Relaxed structures from a DFT study of Fe on Si's site at the C core of the basal 30° Shockley partial in SiC (P63mc)

They can include metastable forms and reference structures, such as a clean host or a free molecule. Learned potentials proposed many of the starting structures, and made any amorphous part.

The defect in the dipole's cell (C448FeSi447, charge +2, net moment 4 μB), relaxed in r2SCAN:
896
Lattice="19.1785 -20.1684 -0.681 18.2296 20.1684 0.7312 0 0 12.3107" pbc="T T T"
Si 20.816 -2.201 0.134
C 15.367 -0.332 0.067
Fe 11.807 0.289 0.129
C 17.271 -17.957 0.189
Si 20.837 -17.332 0.195
C 20.889 -15.442 0.248
C 20.896 -5.352 0.243
Si 19.104 -4.73 0.229
C 19.05 -2.834 0.158
C 24.435 -2.798 0.188
Si 15.481 -2.224 0.189
Si 26.213 -2.15 0.207
C 15.553 -15.435 0.283
Si 19.115 -14.809 0.258
C 19.141 -12.913 0.29
C 24.499 -12.922 0.314
Si 15.586 -12.288 0.324
Si 20.925 -12.289 0.291
C 15.592 -10.403 0.324
C 20.932 -10.397 0.302
Si 17.369 -9.772 0.302
Si 22.713 -9.762 0.323
C 17.36 -7.878 0.284
C 22.705 -7.86 0.317
Si 15.581 -7.263 0.3
Si 20.918 -7.245 0.284
C 15.558 -5.374 0.272
Si 13.778 -4.759 0.314
Si 24.473 -4.699 0.279
C 13.724 -2.859 0.278
C 13.806 -12.904 0.364
C 10.257 -10.392 0.428
C 26.287 -10.401 0.383
Si 12.037 -9.776 0.376
Si 28.07 -9.768 0.448
C 12.033 -7.892 0.358
Si 10.254 -7.287 0.418
Si 26.284 -7.214 0.39
C 10.252 -5.407 0.427
C 26.28 -5.3 0.358
Si 10.257 -2.371 0.429
C 28.066 -7.855 0.474
Si 8.478 -4.793 0.51
Si 29.896 -4.703 0.538
C 10.311 -0.499 0.457
C 31.673 -5.349 0.592
C 8.489 -2.904 0.567
C 29.937 -2.8 0.595
C 3.229 -2.842 0.669
Si 5.008 -2.22 0.657
Si 31.755 -2.195 0.684
C 5.099 -0.324 0.751
C 31.876 -0.298 0.829
Si 3.337 0.314 0.776
Si 8.63 0.3 0.759
Si 35.423 0.321 0.834
Si 30.149 0.352 0.897
C 3.431 2.203 0.875
Si 7.032 2.811 0.947
C 8.832 2.149 1.006
C 30.204 2.243 1.021
Si 33.744 2.847 0.958
C 7.084 4.697 0.998
Si 5.296 5.346 0.966
Si 7.109 7.864 1.04
Si 28.487 2.973 1.143
Si 10.69 5.295 1.118
Si 32.021 5.376 1.067
C 10.688 7.208 1.12
C 12.486 4.66 1.236
C 28.489 4.823 1.164
Si 26.708 5.423 1.243
C 26.708 7.297 1.233
Si 12.47 7.853 1.199
Si 28.488 7.905 1.173
C 12.464 9.752 1.211
Si 24.926 10.399 1.23
C 24.93 12.281 1.226
Si 12.473 12.922 1.244
C 24.995 2.254 1.322
C 23.181 4.754 1.323
Si 16.077 5.351 1.321
Si 21.402 5.375 1.342
C 16.052 7.245 1.278
C 21.384 7.265 1.308
Si 17.828 7.878 1.301
Si 23.153 7.899 1.285
C 17.817 9.766 1.29
C 23.15 9.777 1.267
Si 14.248 10.389 1.258
Si 19.596 10.4 1.292
C 14.253 12.291 1.279
C 19.604 12.293 1.3
Si 17.828 12.915 1.308
Si 23.159 12.91 1.272
C 17.854 14.805 1.339
C 23.178 14.795 1.304
Si 16.083 15.438 1.336
Si 21.412 15.432 1.34
C 14.338 2.179 1.415
C 19.703 2.215 1.427
Si 12.528 2.754 1.359
Si 17.915 2.838 1.423
Si 23.217 2.869 1.375
C 17.864 4.725 1.354
C 16.133 17.334 1.397
Si 17.925 17.964 1.417
C 23.345 -0.298 1.533
Si 19.802 0.321 1.533
Si 25.067 0.361 1.452
C 18.004 19.859 1.495
C 18.05 -0.323 1.566
Si 14.455 0.291 1.59
C 19.933 -17.959 1.719
Si 18.169 -17.328 1.737
C 16.388 -2.847 1.727
C 21.73 -2.822 1.695
Si 18.147 -2.212 1.683
Si 23.5 -2.185 1.692
C 18.216 -15.439 1.792
Si 16.449 -14.805 1.822
Si 21.789 -14.811 1.798
C 21.817 -12.914 1.828
Si 18.253 -12.29 1.833
C 18.26 -10.402 1.839
Si 20.039 -9.768 1.838
C 14.698 -7.886 1.848
C 20.03 -7.871 1.824
Si 18.248 -7.255 1.817
C 18.224 -5.365 1.78
C 23.581 -5.333 1.819
Si 16.441 -4.743 1.793
Si 21.781 -4.719 1.775
C 27.203 -2.725 1.82
Si 12.838 -2.28 1.841
C 12.69 -0.409 1.765
C 16.471 -12.913 1.853
Si 12.925 -12.276 1.913
Si 23.604 -12.29 1.851
C 12.928 -10.4 1.907
C 23.609 -10.394 1.868
Si 14.705 -9.776 1.867
Si 25.392 -9.759 1.912
C 25.387 -7.847 1.919
Si 12.918 -7.279 1.887
Si 23.597 -7.231 1.86
C 12.903 -5.394 1.873
Si 27.19 -4.663 1.904
Si 9.364 -9.777 1.976
C 9.363 -7.899 1.963
Si 7.588 -7.28 2.026
Si 28.966 -7.226 2.03
C 28.975 -5.318 2.047
Si 11.122 -4.797 1.966
C 11.089 -2.892 1.997
C 7.597 -5.402 2.054
Si 5.836 -4.752 2.113
Si 7.651 -2.258 2.147
Si 29.045 -2.171 2.133
Si 32.583 -4.724 2.155
C 5.873 -2.857 2.176
C 32.632 -2.825 2.221
Si 2.352 -2.208 2.218
Si 34.434 -2.202 2.263
C 7.771 -0.36 2.269
C 2.428 -0.312 2.294
Si 0.671 0.319 2.315
Si 5.994 0.298 2.309
C 29.252 -0.291 2.429
C 34.521 -0.306 2.361
Si 32.767 0.331 2.393
Si 27.621 0.55 2.408
Si 4.336 2.828 2.435
C 6.117 2.184 2.453
C 32.847 2.219 2.491
C 4.391 4.718 2.489
Si 9.777 2.74 2.632
Si 31.1 2.866 2.561
C 9.79 4.65 2.627
C 31.126 4.75 2.612
Si 7.996 5.317 2.562
C 8.007 7.225 2.584
Si 9.791 7.851 2.65
C 27.613 2.363 2.704
Si 29.373 5.419 2.694
C 13.372 7.223 2.749
C 29.376 7.293 2.704
C 9.787 9.756 2.676
Si 11.569 10.392 2.741
Si 25.843 2.925 2.83
C 25.826 4.792 2.801
Si 13.394 5.32 2.789
Si 24.051 5.4 2.846
C 18.721 7.255 2.846
C 24.043 7.282 2.822
Si 15.153 7.865 2.804
Si 20.493 7.886 2.845
Si 25.816 7.904 2.779
C 15.142 9.757 2.803
C 20.486 9.771 2.829
C 25.815 9.777 2.76
Si 16.925 10.394 2.827
Si 22.261 10.403 2.811
C 11.569 12.301 2.768
C 16.932 12.291 2.841
C 22.268 12.292 2.813
Si 15.153 12.915 2.828
Si 20.495 12.916 2.84
C 11.602 2.119 2.89
C 22.356 2.23 2.933
Si 15.241 2.822 2.945
C 15.189 4.709 2.858
C 20.527 4.736 2.892
Si 18.745 5.363 2.886
C 15.179 14.808 2.859
C 20.519 14.803 2.872
Si 18.75 15.436 2.888
C 18.798 17.331 2.945
C 26.053 -0.25 3.01
C 17.037 2.204 2.971
Si 20.574 2.849 2.952
C 15.406 -0.342 3.125
C 20.701 -0.312 3.092
Si 17.153 0.31 3.084
Si 22.446 0.337 3.051
C 19.05 -2.834 3.236
Si 20.814 -2.201 3.213
C 17.271 -17.957 3.266
Si 20.833 -17.33 3.272
C 20.887 -15.44 3.326
Si 19.113 -14.808 3.336
C 15.57 -5.384 3.348
C 20.896 -5.353 3.321
Si 19.105 -4.731 3.308
C 24.447 -2.788 3.265
Si 15.499 -2.231 3.26
Si 26.233 -2.131 3.288
Si 11.782 0.236 3.31
C 15.553 -15.435 3.36
C 13.807 -12.905 3.441
C 19.14 -12.913 3.368
C 24.498 -12.921 3.391
Si 15.587 -12.289 3.4
Si 20.924 -12.288 3.369
C 15.594 -10.406 3.4
C 20.932 -10.397 3.38
Si 17.371 -9.775 3.379
Si 22.713 -9.763 3.401
C 12.034 -7.9 3.436
C 17.365 -7.882 3.361
C 22.705 -7.861 3.395
Si 15.587 -7.269 3.378
Si 20.918 -7.245 3.362
C 26.282 -5.3 3.435
Si 13.791 -4.779 3.394
Si 24.477 -4.693 3.356
C 13.758 -2.891 3.351
C 10.256 -10.393 3.506
C 26.287 -10.401 3.46
Si 12.037 -9.78 3.453
Si 28.07 -9.768 3.525
Si 10.251 -7.301 3.492
Si 26.284 -7.214 3.467
C 10.245 -5.433 3.503
C 28.067 -7.855 3.551
Si 8.475 -4.798 3.594
Si 29.894 -4.703 3.62
Si 10.229 -2.334 3.618
C 31.672 -5.349 3.671
C 8.474 -2.922 3.661
C 3.219 -2.844 3.743
C 29.934 -2.8 3.683
Si 4.994 -2.221 3.732
Si 31.75 -2.19 3.766
C 5.068 -0.325 3.814
Si 3.319 0.315 3.845
C 31.855 -0.293 3.92
Si 8.585 0.265 3.882
Si 35.425 0.322 3.912
Si 30.109 0.361 3.992
C 3.424 2.205 3.952
Si 7.03 2.809 4.03
Si 33.744 2.847 4.035
Si 5.296 5.348 4.044
C 8.81 2.14 4.093
C 30.206 2.242 4.103
C 7.08 4.699 4.077
Si 32.022 5.376 4.145
Si 7.109 7.864 4.117
C 10.213 -0.517 4.169
Si 28.482 2.934 4.228
C 28.485 4.8 4.245
Si 10.699 5.302 4.195
C 10.69 7.213 4.197
C 12.502 4.685 4.318
Si 26.71 5.417 4.321
C 26.709 7.293 4.311
Si 12.472 7.853 4.275
Si 28.486 7.905 4.251
C 12.465 9.753 4.288
C 23.149 9.776 4.344
Si 14.249 10.39 4.335
Si 24.925 10.399 4.307
C 24.929 12.28 4.303
Si 12.473 12.922 4.322
Si 23.158 12.908 4.349
C 24.997 2.263 4.396
Si 12.54 2.795 4.414
C 17.864 4.725 4.431
C 23.181 4.754 4.401
Si 16.077 5.35 4.397
Si 21.402 5.375 4.419
C 16.051 7.245 4.354
C 21.383 7.265 4.386
Si 17.827 7.877 4.378
Si 23.152 7.898 4.362
C 17.818 9.766 4.368
Si 19.596 10.4 4.37
C 14.253 12.292 4.357
C 19.604 12.293 4.378
Si 17.828 12.915 4.385
C 17.854 14.805 4.417
C 23.174 14.792 4.379
Si 16.083 15.438 4.414
Si 21.409 15.431 4.416
Si 25.107 0.378 4.512
C 14.359 2.188 4.486
C 19.705 2.215 4.506
Si 17.917 2.837 4.501
Si 23.218 2.87 4.451
C 16.134 17.334 4.474
Si 17.924 17.964 4.494
C 18.048 -0.321 4.649
C 23.366 -0.289 4.599
Si 19.8 0.321 4.613
C 18.005 19.859 4.573
C 12.855 -0.377 4.746
Si 14.541 0.295 4.654
C 19.932 -17.959 4.798
Si 18.168 -17.328 4.815
C 16.392 -2.847 4.81
C 21.733 -2.819 4.772
Si 18.149 -2.211 4.763
Si 23.504 -2.178 4.766
C 18.216 -15.439 4.87
Si 16.448 -14.805 4.9
Si 21.787 -14.809 4.876
C 16.471 -12.913 4.932
C 21.816 -12.912 4.906
Si 18.252 -12.29 4.912
Si 23.604 -12.291 4.929
C 18.26 -10.402 4.918
C 23.609 -10.394 4.947
Si 14.709 -9.782 4.945
Si 20.039 -9.768 4.916
C 14.708 -7.898 4.926
C 20.031 -7.872 4.903
Si 18.248 -7.255 4.895
Si 23.597 -7.231 4.937
C 12.93 -5.431 4.95
C 18.226 -5.365 4.859
C 23.582 -5.334 4.895
Si 16.443 -4.744 4.872
Si 21.782 -4.718 4.853
C 27.196 -2.732 4.901
Si 12.88 -2.274 4.887
Si 12.925 -12.276 4.991
C 12.929 -10.4 4.985
Si 25.392 -9.759 4.99
C 9.362 -7.901 5.044
C 25.388 -7.846 4.996
Si 12.932 -7.297 4.965
Si 11.157 -4.852 5.024
Si 27.188 -4.664 4.982
C 11.173 -3.021 5.027
Si 9.364 -9.778 5.055
Si 7.587 -7.283 5.106
Si 28.966 -7.227 5.108
C 7.59 -5.409 5.133
C 28.973 -5.32 5.125
Si 5.827 -4.758 5.19
Si 32.584 -4.725 5.232
Si 7.601 -2.253 5.215
Si 29.022 -2.158 5.213
C 5.843 -2.869 5.252
C 32.636 -2.827 5.297
Si 2.351 -2.208 5.298
Si 34.436 -2.202 5.34
C 7.612 -0.359 5.325
C 2.431 -0.312 5.377
C 34.526 -0.306 5.436
Si 0.671 0.319 5.396
Si 5.924 0.305 5.385
C 29.162 -0.264 5.496
Si 32.775 0.332 5.464
C 6.099 2.19 5.53
Si 4.33 2.835 5.513
C 32.849 2.22 5.569
Si 31.103 2.868 5.636
C 4.387 4.723 5.566
Si 8.001 5.315 5.636
Si 9.799 2.744 5.688
C 9.797 4.655 5.7
C 31.127 4.752 5.69
C 8.008 7.225 5.661
Si 9.792 7.853 5.727
C 27.591 2.365 5.78
Si 29.374 5.421 5.764
C 13.375 7.233 5.83
C 29.377 7.294 5.779
C 9.787 9.757 5.753
C 25.815 9.776 5.838
Si 11.57 10.393 5.818
C 11.57 12.301 5.846
C 10.25 -0.524 5.918
C 11.64 2.154 5.94
Si 25.831 2.932 5.907
C 15.191 4.715 5.938
C 25.822 4.796 5.88
Si 13.397 5.334 5.865
Si 24.048 5.402 5.924
C 18.72 7.256 5.924
C 24.041 7.283 5.9
Si 15.154 7.869 5.882
Si 20.493 7.886 5.923
Si 25.816 7.904 5.856
C 15.144 9.76 5.88
C 20.486 9.771 5.907
Si 16.926 10.396 5.904
Si 22.261 10.403 5.888
C 16.932 12.292 5.919
C 22.269 12.292 5.891
Si 15.154 12.915 5.906
Si 20.495 12.915 5.918
C 15.18 14.808 5.937
C 22.358 2.23 6.011
Si 15.243 2.828 6.018
Si 20.576 2.849 6.03
C 20.527 4.736 5.97
Si 18.745 5.363 5.963
C 20.518 14.803 5.95
Si 18.75 15.436 5.966
C 18.797 17.331 6.024
C 25.966 -0.282 6.076
Si 22.453 0.337 6.123
Si 27.603 0.552 6.082
C 17.04 2.207 6.051
C 15.417 -0.332 6.224
C 20.706 -0.311 6.17
Si 11.879 0.265 6.181
Si 17.157 0.313 6.177
C 17.271 -17.957 6.345
C 19.051 -2.833 6.317
C 24.434 -2.798 6.344
Si 15.502 -2.222 6.344
Si 20.816 -2.2 6.291
Si 20.833 -17.33 6.351
C 15.553 -15.435 6.439
C 20.886 -15.441 6.404
Si 19.113 -14.808 6.414
C 19.141 -12.913 6.446
Si 20.925 -12.288 6.447
C 17.364 -7.881 6.44
Si 20.918 -7.245 6.44
C 15.568 -5.379 6.428
C 20.896 -5.352 6.399
Si 19.105 -4.73 6.386
Si 24.472 -4.699 6.434
C 13.757 -2.873 6.429
Si 26.212 -2.15 6.363
C 13.806 -12.905 6.52
C 24.501 -12.925 6.468
Si 15.587 -12.289 6.48
C 15.594 -10.406 6.481
C 20.932 -10.397 6.458
C 26.287 -10.401 6.538
Si 12.038 -9.78 6.533
Si 17.371 -9.774 6.458
Si 22.713 -9.762 6.479
C 12.034 -7.899 6.515
C 22.706 -7.86 6.473
Si 15.586 -7.266 6.455
Si 26.284 -7.214 6.546
C 26.28 -5.3 6.513
Si 13.79 -4.766 6.468
Si 10.257 -2.334 6.495
C 10.257 -10.394 6.585
Si 28.07 -9.767 6.603
C 28.066 -7.854 6.629
Si 10.252 -7.298 6.573
C 10.248 -5.43 6.575
C 31.673 -5.349 6.748
Si 8.48 -4.791 6.658
Si 29.896 -4.703 6.693
C 8.491 -2.91 6.702
C 3.218 -2.845 6.825
C 29.938 -2.8 6.751
Si 4.993 -2.221 6.813
Si 31.755 -2.195 6.839
Si 8.668 0.242 6.772
C 5.063 -0.326 6.914
Si 3.319 0.315 6.938
C 31.877 -0.298 6.984
Si 35.423 0.322 6.992
C 3.423 2.205 7.031
Si 30.149 0.351 7.052
C 8.849 2.114 7.147
Si 7.048 2.791 7.095
Si 33.744 2.847 7.114
Si 5.301 5.341 7.119
C 30.204 2.243 7.176
C 7.09 4.687 7.15
Si 32.021 5.376 7.223
Si 7.11 7.864 7.194
Si 28.487 2.973 7.298
C 28.489 4.822 7.319
Si 10.698 5.306 7.269
C 10.69 7.217 7.275
Si 28.487 7.903 7.329
C 12.501 4.697 7.396
Si 26.708 5.423 7.398
C 16.052 7.248 7.433
C 26.708 7.296 7.389
Si 12.472 7.858 7.353
Si 23.152 7.898 7.441
C 12.465 9.756 7.366
C 17.818 9.767 7.446
C 23.149 9.776 7.423
Si 14.249 10.392 7.413
Si 19.597 10.4 7.448
Si 24.925 10.398 7.385
C 14.254 12.292 7.434
C 24.928 12.278 7.382
Si 12.473 12.922 7.4
Si 23.158 12.907 7.428
C 24.995 2.255 7.477
Si 12.539 2.809 7.474
Si 23.217 2.869 7.531
C 17.865 4.727 7.51
C 23.181 4.754 7.479
Si 16.078 5.354 7.475
Si 21.401 5.375 7.498
C 21.383 7.265 7.464
Si 17.828 7.879 7.456
C 19.604 12.293 7.457
Si 17.828 12.916 7.463
C 17.854 14.806 7.495
C 23.173 14.79 7.46
Si 16.083 15.438 7.492
Si 21.409 15.431 7.495
Si 25.067 0.361 7.608
C 14.349 2.196 7.562
C 19.705 2.216 7.584
Si 17.918 2.84 7.578
C 16.133 17.334 7.553
Si 17.925 17.964 7.574
C 18.052 -0.32 7.734
C 23.345 -0.297 7.69
Si 14.483 0.304 7.722
Si 19.804 0.322 7.695
C 18.004 19.859 7.654
Si 18.148 -2.209 7.845
Si 23.499 -2.184 7.849
C 12.731 -0.352 7.782
C 19.934 -17.959 7.877
Si 18.169 -17.328 7.893
C 18.216 -15.44 7.948
C 18.224 -5.363 7.938
Si 21.781 -4.719 7.932
C 16.389 -2.842 7.893
C 21.73 -2.822 7.853
Si 12.841 -2.24 7.946
Si 16.449 -14.805 7.978
Si 21.791 -14.813 7.952
C 16.471 -12.913 8.01
C 21.818 -12.915 7.983
Si 18.253 -12.29 7.99
Si 23.605 -12.292 8.005
C 18.26 -10.401 7.996
C 23.609 -10.395 8.024
Si 14.705 -9.775 8.023
Si 20.038 -9.768 7.994
C 14.698 -7.885 8.003
C 20.03 -7.871 7.981
Si 12.92 -7.275 8.04
Si 18.247 -7.253 7.973
Si 23.596 -7.231 8.016
C 12.907 -5.39 8.024
C 23.581 -5.333 7.975
Si 16.44 -4.739 7.95
C 27.203 -2.725 7.975
Si 12.925 -12.276 8.07
C 12.928 -10.4 8.064
Si 9.364 -9.776 8.133
Si 25.392 -9.759 8.067
C 9.363 -7.899 8.122
C 25.387 -7.847 8.074
Si 11.129 -4.786 8.084
Si 27.19 -4.663 8.059
C 11.102 -2.891 8.071
Si 7.589 -7.279 8.181
Si 28.966 -7.226 8.186
C 7.597 -5.403 8.205
C 28.975 -5.318 8.202
Si 5.837 -4.752 8.264
Si 32.583 -4.724 8.311
C 5.872 -2.859 8.323
Si 7.652 -2.259 8.275
Si 29.045 -2.171 8.288
C 32.632 -2.825 8.377
Si 2.353 -2.208 8.378
Si 34.434 -2.202 8.419
C 7.786 -0.365 8.357
Si 6.011 0.294 8.438
C 2.431 -0.313 8.462
C 34.521 -0.306 8.518
Si 0.673 0.319 8.477
Si 32.767 0.331 8.549
C 29.253 -0.291 8.584
Si 27.621 0.55 8.563
C 6.123 2.179 8.602
C 32.847 2.219 8.647
Si 4.342 2.825 8.586
C 4.393 4.716 8.642
Si 31.1 2.866 8.717
Si 7.999 5.316 8.71
C 8.007 7.225 8.738
Si 9.785 2.742 8.755
C 9.791 4.654 8.773
C 31.126 4.75 8.768
Si 29.373 5.419 8.849
Si 9.791 7.854 8.803
C 9.787 9.757 8.831
C 27.613 2.363 8.859
Si 13.397 5.339 8.939
C 13.375 7.236 8.908
C 29.376 7.293 8.86
Si 25.816 7.904 8.934
C 25.815 9.777 8.917
Si 11.569 10.393 8.896
C 11.57 12.301 8.924
C 11.623 2.169 9.002
Si 25.843 2.925 8.986
C 15.189 4.718 9.015
C 20.526 4.737 9.049
C 25.826 4.792 8.956
Si 18.744 5.363 9.042
Si 24.051 5.4 9.002
C 18.72 7.256 9.003
C 24.043 7.282 8.977
Si 15.155 7.87 8.96
Si 20.493 7.887 9.001
C 15.144 9.761 8.958
C 20.486 9.771 8.985
Si 16.926 10.396 8.982
Si 22.261 10.403 8.967
C 16.932 12.292 8.997
C 22.268 12.292 8.97
Si 15.154 12.916 8.984
Si 20.496 12.916 8.997
C 15.179 14.809 9.015
C 20.519 14.803 9.029
Si 18.751 15.436 9.045
C 17.034 2.208 9.128
C 22.355 2.23 9.09
Si 15.241 2.832 9.091
Si 20.573 2.85 9.109
C 18.799 17.331 9.103
C 26.053 -0.25 9.165
Si 17.141 0.315 9.25
Si 22.446 0.338 9.209
C 15.377 -0.327 9.291
C 20.701 -0.311 9.253
Si 11.815 0.303 9.267
C 17.271 -17.957 9.422
Si 20.839 -17.333 9.427
C 19.049 -2.833 9.396
C 24.447 -2.788 9.42
Si 15.484 -2.217 9.42
Si 20.814 -2.2 9.371
Si 26.233 -2.131 9.444
C 15.554 -15.435 9.516
C 20.89 -15.443 9.481
Si 19.115 -14.809 9.492
C 19.142 -12.914 9.523
C 24.499 -12.922 9.546
Si 20.926 -12.289 9.524
C 20.932 -10.397 9.535
Si 17.369 -9.771 9.535
C 17.36 -7.877 9.517
Si 15.581 -7.26 9.532
Si 20.917 -7.245 9.518
C 15.557 -5.37 9.504
C 20.895 -5.352 9.478
Si 13.777 -4.753 9.545
Si 19.103 -4.729 9.465
Si 24.477 -4.693 9.512
C 13.726 -2.845 9.502
C 13.807 -12.904 9.597
Si 15.587 -12.288 9.557
C 15.592 -10.403 9.557
C 26.287 -10.401 9.616
Si 12.037 -9.775 9.609
Si 22.713 -9.763 9.556
C 12.033 -7.891 9.591
C 22.705 -7.861 9.551
Si 10.254 -7.285 9.644
Si 26.284 -7.214 9.623
C 10.251 -5.408 9.647
C 26.282 -5.3 9.59
C 10.239 -0.505 9.645
C 10.257 -10.39 9.663
Si 28.07 -9.768 9.681
C 28.067 -7.855 9.706
Si 8.476 -4.791 9.739
Si 10.235 -2.334 9.651
C 31.672 -5.349 9.826
Si 29.894 -4.703 9.775
C 8.481 -2.916 9.795
C 29.933 -2.8 9.838
C 3.231 -2.841 9.9
Si 5.013 -2.222 9.885
Si 31.75 -2.19 9.922
C 5.117 -0.326 9.974
Si 3.346 0.312 10.005
Si 8.64 0.276 9.97
C 31.855 -0.293 10.076
Si 35.425 0.322 10.069
Si 30.109 0.361 10.147
C 3.434 2.201 10.107
C 8.825 2.143 10.229
Si 7.036 2.807 10.173
Si 33.744 2.847 10.19
C 7.083 4.696 10.228
Si 5.298 5.345 10.197
C 30.206 2.242 10.259
Si 10.694 5.305 10.343
Si 32.022 5.376 10.301
Si 7.109 7.864 10.271
Si 28.482 2.934 10.383
C 28.485 4.801 10.4
C 10.688 7.215 10.352
Si 12.472 7.855 10.433
Si 28.487 7.907 10.407
C 12.464 9.754 10.445
Si 12.536 2.815 10.529
C 12.498 4.698 10.47
Si 26.711 5.418 10.476
C 16.051 7.246 10.512
C 21.383 7.266 10.542
C 26.709 7.294 10.467
Si 17.827 7.878 10.534
Si 23.153 7.899 10.518
C 17.818 9.766 10.524
C 23.15 9.777 10.5
Si 14.249 10.391 10.491
Si 19.596 10.4 10.526
Si 24.926 10.4 10.463
C 14.253 12.292 10.512
C 19.604 12.293 10.534
C 24.93 12.282 10.459
Si 12.473 12.922 10.477
Si 17.828 12.916 10.541
Si 23.159 12.91 10.505
C 23.179 14.795 10.536
C 14.345 2.204 10.638
C 24.997 2.263 10.552
Si 23.218 2.87 10.607
C 17.862 4.726 10.588
C 23.181 4.754 10.556
Si 16.075 5.352 10.554
Si 21.402 5.376 10.575
C 17.854 14.806 10.573
Si 16.083 15.438 10.57
Si 21.413 15.433 10.572
C 16.134 17.334 10.63
Si 25.108 0.378 10.668
C 19.7 2.215 10.663
Si 17.912 2.838 10.658
Si 17.926 17.964 10.651
C 18.005 19.859 10.732
C 18.036 -0.32 10.809
C 23.368 -0.289 10.755
Si 14.491 0.323 10.818
Si 19.794 0.321 10.771
C 21.734 -2.819 10.927
Si 18.141 -2.21 10.92
Si 23.505 -2.178 10.922
C 12.728 -0.331 10.86
C 19.937 -17.96 10.953
Si 18.171 -17.329 10.97
C 18.217 -15.44 11.025
Si 21.79 -14.812 11.03
C 18.22 -5.362 11.014
C 23.582 -5.334 11.05
Si 16.435 -4.738 11.027
Si 21.783 -4.718 11.008
C 16.377 -2.841 10.967
Si 16.449 -14.805 11.055
C 16.471 -12.913 11.087
C 21.818 -12.914 11.061
Si 12.925 -12.274 11.146
Si 18.253 -12.289 11.067
Si 23.604 -12.291 11.083
C 12.928 -10.397 11.14
C 18.259 -10.401 11.073
C 23.609 -10.394 11.101
Si 14.706 -9.775 11.1
Si 20.038 -9.768 11.071
Si 25.392 -9.759 11.145
C 14.699 -7.887 11.081
C 20.028 -7.87 11.058
Si 12.923 -7.28 11.118
Si 18.245 -7.253 11.05
Si 23.597 -7.231 11.092
C 12.911 -5.399 11.103
Si 27.188 -4.664 11.137
C 27.197 -2.732 11.056
Si 12.831 -2.247 11.054
Si 9.366 -9.771 11.21
C 9.366 -7.89 11.198
C 25.388 -7.847 11.152
Si 11.136 -4.811 11.174
C 11.116 -2.937 11.178
Si 7.589 -7.278 11.26
Si 28.965 -7.228 11.263
C 7.597 -5.402 11.287
C 28.973 -5.321 11.28
Si 5.836 -4.752 11.345
Si 32.584 -4.725 11.388
C 5.871 -2.859 11.408
Si 7.642 -2.254 11.365
Si 29.022 -2.158 11.368
C 32.636 -2.827 11.452
Si 2.36 -2.208 11.453
Si 34.436 -2.202 11.495
C 7.752 -0.356 11.493
C 2.445 -0.313 11.531
Si 0.679 0.318 11.55
Si 5.994 0.301 11.542
C 34.525 -0.307 11.592
Si 32.775 0.332 11.619
C 29.162 -0.264 11.651
C 6.119 2.187 11.684
C 32.849 2.22 11.724
Si 4.339 2.829 11.666
C 4.392 4.718 11.721
Si 9.755 2.749 11.823
Si 31.103 2.868 11.792
C 31.127 4.752 11.845
Si 7.992 5.319 11.79
C 8.006 7.226 11.816
C 27.592 2.365 11.936
C 9.79 4.655 11.853
Si 29.374 5.422 11.919
C 29.377 7.295 11.934
Si 9.791 7.851 11.883
C 9.787 9.756 11.91
C 25.822 4.796 12.036
Si 13.391 5.324 12.023
C 13.371 7.225 11.989
Si 15.153 7.866 12.039
Si 25.817 7.906 12.011
C 15.142 9.758 12.036
C 25.817 9.78 11.993
Si 11.569 10.392 11.975
Si 22.262 10.404 12.044
C 11.569 12.3 12.002
C 22.269 12.293 12.047
C 11.605 2.17 12.054
Si 25.832 2.932 12.063
C 15.186 4.713 12.096
C 20.527 4.736 12.125
Si 18.745 5.363 12.119
Si 24.049 5.403 12.079
C 18.721 7.256 12.08
C 24.042 7.284 12.055
Si 20.493 7.887 12.078
C 20.486 9.772 12.063
Si 16.925 10.395 12.06
C 16.932 12.291 12.074
Si 15.153 12.915 12.061
Si 20.496 12.916 12.074
C 15.179 14.807 12.093
C 20.521 14.804 12.106
Si 18.752 15.437 12.122
C 25.967 -0.282 12.231
Si 27.603 0.552 12.237
C 17.027 2.206 12.208
C 22.358 2.23 12.166
Si 15.232 2.829 12.179
Si 20.575 2.849 12.185
C 18.803 17.332 12.18
C 20.706 -0.312 12.323
Si 17.133 0.312 12.332
Si 22.453 0.337 12.277
